WMoCuAl$_{5}$ [P4/mmm], neutral missing W atom ($\mathrm{v_{W}}$), 32-atom cell, from the pure elements by GGA-PBEsol => E$_{form}$ 1.33 eV
Mg4CdCuO6 [P2/m], neutral O vacancy (site 3 of 4), 24-atom cell, from the pure elements by SevenNet-0 (machine-learned potential) => E$_{form}$ 5.25 eV
Sn$_{9}$Si [Cm], neutral missing Sn atom ($\mathrm{v_{Sn}}$) (site 7 of 9), 30-atom cell, Sn-rich by PET-OMat-S (machine-learned potential) => E$_{form}$ 1.34 eV
zincblende HfC [F$\bar{4}$3m], neutral missing Hf atom ($\mathrm{v_{Hf}}$), 32-atom cell, Hf-rich by vdW-DF-cx (remark: doubtful: it includes the strain energy of another functional's geometry) => E$_{form}$ 8.41 eV
Ge$_{7}$Sn [P3m1], neutral missing Ge atom ($\mathrm{v_{Ge}}$) (site 7 of 7), 32-atom cell, Ge-rich by PET-MAD-S 1.6 (machine-learned potential) => E$_{form}$ 2.54 eV
WSeTe [P63mc], neutral Cu interstitial, 24-atom cell, from the pure elements by rVV10 => E$_{form}$ 1.82 eV
ScInN$_{2}$ [R$\bar{3}$m], neutral Sc antisite on the In site ($\mathrm{Sc_{In}}$), 28-atom cell, from the pure elements by PET-MAD-S 1.6 (machine-learned potential) => E$_{form}$ -4.57 eV
Ga$_{5}$AlAs$_{6}$ [P3m1], neutral Al interstitial ($\mathrm{Al_{i}}$), 36-atom cell, from the pure elements by GGA-PBE (remark: doubtful: it includes the strain energy of another functional's geometry) => E$_{form}$ 2.04 eV
Li$_{2}$RhPtGa$_{4}$ [R$\bar{3}$m], neutral C interstitial ($\mathrm{C_{i}}$), 32-atom cell, from the pure elements by vdW-DF2 (remark: doubtful: it includes the strain energy of another functional's geometry) => E$_{form}$ 3.48 eV
HfNbN$_{2}$ [P3m1], neutral missing N atom ($\mathrm{v_{N}}$), 36-atom cell, from the pure elements by GGA-PBEsol => E$_{form}$ 3.27 eV
C [R$\bar{3}$m], neutral monovacancy ($\mathrm{v_{C}}$) (site 1 of 2), 36-atom cell, from the pure elements by MACE-MPA-0 (machine-learned potential) (remark: doubtful: it includes the strain energy of another functional's geometry) => E$_{form}$ 7.08 eV
TiSi$_{2}$O$_{6}$ [C222], neutral missing Ti atom ($\mathrm{v_{Ti}}$), 36-atom cell, from the pure elements by GGA-PBE (remark: doubtful: it includes the strain energy of another functional's geometry) => E$_{form}$ 16.51 eV
HfZr$_{2}$SnS$_{8}$ [C2/m], neutral missing S atom ($\mathrm{v_{S}}$) (next to 1 Hf, 1 Sn and 1 Zr), 24-atom cell, from the pure elements by GGA-PBE => E$_{form}$ 1.16 eV
ilmenite-type LiNbO$_{3}$ [R$\bar{3}$], neutral Nb antisite on the Li site ($\mathrm{Nb_{Li}}$), 40-atom cell, from the pure elements by WC (remark: doubtful: it includes the strain energy of another functional's geometry) => E$_{form}$ 2.47 eV
InAl$_{2}$As$_{3}$ [P3m1], neutral missing As atom ($\mathrm{v_{As}}$) (next to 3 Al and 1 In), 54-atom cell, from the pure elements by DFT-LDA (remark: doubtful: it includes the strain energy of another functional's geometry) => E$_{form}$ 3.59 eV
Ta$_{2}$NbVN$_{4}$ [Cm], neutral missing Ta atom ($\mathrm{Va_{Ta}}$) (site 1 of 2), 24-atom cell, from the pure elements by r2SCAN meta-GGA (remark: doubtful: it includes the strain energy of another functional's geometry) => E$_{form}$ 3.65 eV
Nb6AlSb [Pm-3], neutral Nb-on-Sb antisite, 32-atom cell, from the pure elements by GGA-PBEsol (remark: doubtful: it includes the strain energy of another functional's geometry) => E$_{form}$ 0.62 eV
rutile-type CoF$_{2}$, neutral missing F atom ($\mathrm{v_{F}}$), 24-atom cell, F-rich by GGA-PBEsol => E$_{form}$ 4.41 eV
TiSi [Cmmm], neutral Si-on-Ti antisite, 32-atom cell, Ti-rich by TPSS (remark: doubtful: it includes the strain energy of another functional's geometry) => E$_{form}$ 2.55 eV
HfSnO$_{4}$ [Cmmm], neutral missing Sn atom ($\mathrm{v_{Sn}}$), under -0.75% of biaxial strain in the (001) plane ({001} on the underlying tetragonal axes), 24-atom cell, from the pure elements by SevenNet-0+D3(BJ) (machine-learned potential) => E$_{form}$ 11.14 eV
Si$_{4}$Ge$_{3}$C [P$\bar{4}$3m], neutral C antisite on the Ge site ($\mathrm{C_{Ge}}$), 32-atom cell, from the pure elements by GGA-PBE => E$_{form}$ 0.82 eV
Sb$_{6}$SeTe$_{8}$ [P1], neutral missing Sb atom ($\mathrm{v_{Sb}}$) (site 1 of 6), 30-atom cell, from the pure elements by PET-OMat-S (machine-learned potential) => E$_{form}$ 1.77 eV
Na2H6SeSO10 [P1], neutral S self-interstitial, 40-atom simulation cell, with respect to the elemental phases by GGA-PBEsol => E$_{form}$ 0.34 eV
Ga$_{2}$AlPAs$_{2}$ [P3m1], neutral Cu interstitial ($\mathrm{Cu_{i}}$), 24-atom cell, from the pure elements by GGA-PBEsol => E$_{form}$ 1.71 eV
2H-WSe$_{2}$ [P6$_{3}$/mmc], neutral Li interstitial ($\mathrm{Li_{i}}$), under +1% of biaxial strain in the (0001) plane, 24-atom cell, Se-rich by GGA-PBE (remark: doubtful: it includes the strain energy of another functional's geometry) => E$_{form}$ 0.28 eV
cubic Mg$_{2}$Si, neutral Mg antisite on the Si site ($\mathrm{Mg_{Si}}$), 24-atom cell, Si-rich by GGA-PBEsol => E$_{form}$ 2.57 eV
SnSi$_{2}$ [Cm], neutral missing Sn atom ($\mathrm{v_{Sn}}$), 30-atom cell, Sn-rich by PET-MAD-S 1.6 (machine-learned potential) => E$_{form}$ 3.52 eV
face-centered cubic Ti, neutral Ti interstitial ($\mathrm{Ti_{i}}$), 36-atom cell, from the pure elements by MACE-MPA-0 (machine-learned potential) => E$_{form}$ 2.32 eV
In$_{3}$GaO$_{6}$ [R3], neutral Ga antisite on the In site ($\mathrm{Ga_{In}}$) (site 1 of 3), 40-atom cell, from the pure elements by MACE-MPA-0+D3(BJ) (machine-learned potential) => E$_{form}$ -0.27 eV
AuCrS2 [R-3m], Cr_Au (q = 0) defect, 32-atom simulation cell, with respect to the elemental phases by WC (remark: doubtful: it includes the strain energy of another functional's geometry) => E$_{form}$ 0.13 eV
Cd$_{2}$SSe [P4/mmm], neutral S antisite on the Se site ($\mathrm{S_{Se}}$), 32-atom cell, from the pure elements by r2SCAN+rVV10 (remark: doubtful: it includes the strain energy of another functional's geometry) => E$_{form}$ -0.36 eV
CdZnTe$_{2}$ [P3m1], neutral missing Cd atom ($\mathrm{v_{Cd}}$), 36-atom cell, from the pure elements by GGA-PBE => E$_{form}$ 2.23 eV